## α-quartz silica (P3₂21, #154), nearest-neighbor V_O–Al_Si pair, M_tot = 1 μ_B at q = 0, M_tot = 0 μ_B at q = -1
HSE06 + one-dimensional multiphonon theory results
remark: one charge is never the lowest (negative U); such values missed their lab check badly, and real capture can be far faster
electron capture cross-section σ_n at 300 K via direct multiphonon emission, defect charge q = 0 before capture: 1e-18 cm²
electron capture cross-section σ_n at 150 K via direct multiphonon emission, defect charge q = 0 before capture: 1.6e-19 cm²
electron capture cross-section σ_n at 450 K via direct multiphonon emission, defect charge q = 0 before capture: 6.2e-18 cm²
C_n (300 K, direct multiphonon capture, defect charge q = 0 before capture): 1.7e-11 cm³/s
activation energy of the electron capture cross-section near 300 K, charge state 0: 0.10 eV

## reaction MoH2(EtCp)2* → MoH2(EtCp)* + (EtCp)* on Mo(110) precovered with 9.1 O per nm², surface cell area 1.75 nm²
RPBE//rev-vdW-DF2 results
E_TS relative to the gas-phase reactant: -0.39 eV
change in transition-state energy from the clean surface, with both energies relative to the gas: 1.36 eV

## SiH₃ adsorbed at 1.8 C₆H₆ nm⁻² precoverage on the Si-terminated tetragonal MoSi₂(112) surface, surface cell area 1.65 nm²
r2SCAN+rVV10//rev-vdW-DF2 results
remark: the same calculation in rev-vdW-DF2 missed its lab check on clean surfaces; an adsorbed state may be short-lived
formation energy w.r.t. SiH₄(g) + H₂(g): -0.60 eV

## cubic yttria, Ni_Y, charge 0, spin 1/2, on the Y site with 6 O at a mean 2.28 Å, about Ci symmetry, nucleus: O with 3 Y at 2.20 to 2.25 Å and 1 Ni at 2.33 Å, 2.33 Å from the atom with the most spin, mean of 2 alike
DFT-HSE06 results
¹⁷O principal hyperfine coupling constant (smallest in magnitude): -23.1 MHz
¹⁷O A-tensor eigenvalue of intermediate magnitude: -23.3 MHz
largest-magnitude principal value of the ¹⁷O hyperfine tensor: -57.3 MHz
core-polarization contribution to the ¹⁷O isotropic hyperfine coupling constant: 8.77 MHz

## Ru diffusion along the fcc Rh Σ3[1-10](112) STGB
DFT-r2SCAN results
remark: this method missed its lab check; not relaxed in its magnetic state
minimum activation energy over directions, referenced to bulk diffusion: -1.22 eV
segregation-corrected activation energy difference, Q_gb + E_seg − Q_bulk (easiest direction): -1.24 eV

## Sb₂Te₃ (antimony(III) telluride), lattice Sb atom given an initial recoil energy, tetradymite structure, 6-fold coordinated by Te, 140-atom supercell at 0 K, r2SCAN+rVV10 lattice constants, recoil ~3° from [10-10] and 42° from a bond direction, impact parameter 2.1 Å with the Te atom 2.4 Å ahead, single trajectory at 9.95 eV recoil energy
r2SCAN molecular dynamics results
PKA kinetic energy at t = 860.38 fs: 0.02 eV

## reaction Mo((CH3)3CN)2(N(CH3)2)2* → Mo((CH3)3CN)2(N(CH3)2)* + N(CH3)2* on Si-terminated Mo5Si3(110)
harmonic transition-state theory on r2SCAN+rVV10//rev-vdW-DF2 results
remark: the same calculation in rev-vdW-DF2 missed its lab check on barriers; the barrier may be far too high, as the top wasn't joined to the reactant; no saddle, as the path falls straight to the products
log10(k_f/s⁻¹) at 200 °C: 8.4
log10(k_f/s⁻¹) at 300 °C: 9.0
log10(k_f/s⁻¹) at 400 °C: 9.4
log10 of the reverse rate coefficient in s⁻¹ per surface site at 300 °C, for unit coverages of the reacting species: -2.1
log10 of the reaction probability per gas-surface collision at 300 °C: 0.0

## NiN(ads) on Ni₂Al₃(10-11) with Al termination
rev-vdW-DF2 results
remark: this method missed its lab check
formation energy relative to Ni(s), NH₃(g) and H₂(g): 0.38 eV

## Si (silicon), nearest-neighbor Te_Si–S_Si pair, charge +1, spin 1/2, about Cs symmetry, nucleus: Si with 4 Si at 2.35 to 2.36 Å, 3.87 Å from the atom with the most spin
DD-PBE0 on HSE06 geometries results
remark: probably depends on the cell's size; sensitive to the k-mesh
spin-up minus spin-down electron count in the atom's Voronoi cell: 0.008 electrons

## CuAl₂ (copper dialuminide) (I4/mcm, #140), randomly distributed substitutional Ta on Al sites, 11.9 defects per 100 lattice sites, i.e. 18% of the Al sublattice, static lattice, directionally averaged
r2SCAN + Kubo-Greenwood on PBEsol geometries results
ρ_0: 122 μΩ cm
residual electrical resistivity normalized by defect concentration: 10 μΩ cm per % of sites

## monoclinic hafnia, nearest-neighbor Nᵢ–Nb_Hf pair, charge +1, spin 1/2, about C1 symmetry, nucleus: O with 1 N at 1.33 Å, 1 Nb at 2.03 Å and 2 Hf at 2.52 to 2.75 Å, part of the defect, 1.33 Å from the atom with the most spin
DFT-HSE06 results
remark: this charge is never the stable one
¹⁷O A_iso: -32.3 MHz
anisotropic ¹⁷O hyperfine coupling constant b (A∥ = a + 2b): -61.8 MHz
e²qQ/h for ¹⁷O: -8.29 MHz
asymmetry parameter of the electric-field-gradient (EFG) tensor: 0.39
spin-up minus spin-down electron count in the atom's Voronoi cell: 0.338 electrons
N_s↑ − N_s↓ in the atom's PAW sphere: 0.006 electrons

## Si on Ti's site in a stack of monoclinic HfO2(010) between TiN(001) electrodes with 7.5 more O per nm², in the electrode's outer plane at interface 1, at a site bonded to 5 N + 1 O, 9.4×10¹³ per cm²
DFT-HSE06 results
remark: one site in one model
Bader effective charge of the Si atom (negative = electrons gained): 3.14 e